Sn₂GeTe₃ (#164), -1% biaxial strain in the (11-20) plane | PBEsol | unit-cell parameter a 4.300 Å | cell length c 10.74 Å | crystallographic density D_x 6.635 g/cm3 | average nearest-neighbor distance 3.027 Å | minimum first-shell coordination distance d_min of Ge 2.954 Å | longest Ge bond length in the first coordination shell 2.980 Å
SnPb₄S₃Te₂ (#107), -1% uniaxial strain along [110] | LDA | unit-cell parameter a 4.280 Å | cell length c 30.24 Å | crystallographic density D_x 7.788 g/cm3 | average nearest-neighbor distance 2.879 Å | minimum first-shell coordination distance d_min of Pb 2.819 Å | longest Pb bond length in the first coordination shell 3.410 Å
Ti₂ScKO₆ (#121) | PBEsol | unit-cell parameter a 5.286 Å | cell length c 7.800 Å | crystallographic density D_x 4.202 g/cm3 | average nearest-neighbor distance 2.040 Å
Zn4Se3Te (Cm) | PBEsol | unit-cell parameter a 15.08 Å | lattice parameter b 4.063 Å | cell length c 7.023 Å | crystallographic density D_x 5.460 g/cm3 | average nearest-neighbor distance 2.467 Å | β angle of the conventional unit cell 117.8 degrees
Ti₂SnPb₃O₉ (#8), +1% uniaxial strain along [010] | LDA (remark: doubtful: the cell may not be fully relaxed) | unit-cell parameter a 9.765 Å | cell length c 6.827 Å | crystallographic density D_x 8.704 g/cm3 | average nearest-neighbor distance 2.015 Å | minimum first-shell coordination distance d_min of O 1.806 Å | longest O bond length in the first coordination shell 2.082 Å
ordered WS₁.₂₅Se₀.₇₅ (#6), +1% biaxial strain in the (001) plane | PBE+D3(BJ) | unit-cell parameter a 5.594 Å | lattice parameter b 3.231 Å | cell length c 12.36 Å | crystallographic density D_x 8.416 g/cm3 | average nearest-neighbor distance 2.446 Å | minimum first-shell coordination distance d_min of Se 2.528 Å
NbMoS4, sheet, +2% uniaxial strain in its plane, at right angles to a shortest lattice vector | PBEsol | unit-cell parameter a 3.218 Å | lattice parameter b 5.721 Å | average nearest-neighbor distance 2.414 Å | thickness excluding van der Waals radii 3.099 Å | minimum first-shell coordination distance d_min of Mo 2.406 Å | longest Mo bond length in the first coordination shell 2.415 Å
MnCr₃Se₄ (#10) | PBEsol | unit-cell parameter a 5.895 Å | lattice parameter b 3.589 Å | cell length c 6.225 Å | crystallographic density D_x 6.643 g/cm3 | average nearest-neighbor distance 2.527 Å | β angle of the conventional unit cell 90.08 degrees
SnEuN₂ (#156) | PBE | unit-cell parameter a 3.752 Å | cell length c 6.030 Å | crystallographic density D_x 6.747 g/cm3 | average nearest-neighbor distance 2.171 Å
Ga3B3N5As (P3m1), -0.8% biaxial strain in the (0001) plane | PBE+D3(BJ) | unit-cell parameter a 2.779 Å | cell length c 17.59 Å | crystallographic density D_x 5.458 g/cm3 | average nearest-neighbor distance 1.746 Å | minimum first-shell coordination distance d_min of As 2.449 Å | longest As bond length in the first coordination shell 2.449 Å
ordered NiHf₀.₅Ti₀.₅O₃ (#146), +0.8% biaxial strain in the (0001) plane | r2SCAN | unit-cell parameter a 5.203 Å | cell length c 13.66 Å | crystallographic density D_x 6.838 g/cm3 | average nearest-neighbor distance 1.973 Å | minimum first-shell coordination distance d_min of Ni 2.036 Å | longest Ni bond length in the first coordination shell 2.146 Å
Pt8GeSi7 (Pm) | PBEsol | unit-cell parameter a 5.937 Å | lattice parameter b 3.615 Å | cell length c 11.23 Å | crystallographic density D_x 12.61 g/cm3 | average nearest-neighbor distance 2.425 Å | β angle of the conventional unit cell 90.10 degrees